Computed values

compound; symmetry; system; theory; remark; surface energy γ [J/m^2]
orthorhombic Ti₅Ru₆As; Immm; (001) slab, 6.4 Å film; r2SCAN+D3(BJ); -; 3.4
La2Cu3Al; P63/mmc; (10-10) surface, 4.8 Å film; HSE06; doubtful: it includes the strain energy of another functional's geometry; 0.9
tetragonal TiNi₃; I4/mmm; (100) slab, 5.3 Å film; MEAM (force field); -; 2.4
rhombohedral LaPd₂Ga; R-3m; (11-20) slab, 6.6 Å film; PET-OMat-S (machine-learned potential); -; 1.0
rhombohedral NiAgAl₃; R3m; (11-20) slab, 5.7 Å film; r2SCAN; -; 1.2
tetragonal PdZn₃; I4/mmm; (100) slab, 5.7 Å film; optB88-vdW; doubtful: it includes the strain energy of another functional's geometry; 1.1
CePt; Cmcm; (110) surface, 7.2 Å film; PBEsol; -; 1.4
AgCl; P42/mnm; (100) surface, 7.1 Å film; LDA; -; 0.1
monoclinic RbNaCdO₂; C2/c; (001) slab, 9.6 Å film; r2SCAN+D3(BJ)-ATM; -; 0.6
hexagonal Ti₂CSb; P6₃/mmc; (10-10) slab, 8.3 Å film; PBEsol; -; 2.4
monoclinic Sr₄Ca₃Au₂; C2/m; (010) slab, 6.2 Å film; HSE06; doubtful: it includes the strain energy of another functional's geometry; 0.5
tetrataenite (NiFe); -; (110) slab, 3.5 Å film; CHGNet 0.3.0 (machine-learned potential); -; 1.6
cubic ZrAuZn₂; Fm-3m; (110) slab, 4.5 Å film; r2SCAN; -; 1.1
AuCu; I41/amd; (110) surface, 12.0 Å film; vdW-DF3-opt2; doubtful: it includes the strain energy of another functional's geometry; 1.5
orthorhombic AgNbSe₃; Cmcm; (100) slab, 3.5 Å film; PET-OMAD-S (machine-learned potential); -; 0.6
beta-PtAl; -; (110) slab, 4.3 Å film; vdW-DF-cx; doubtful: it includes the strain energy of another functional's geometry; 1.5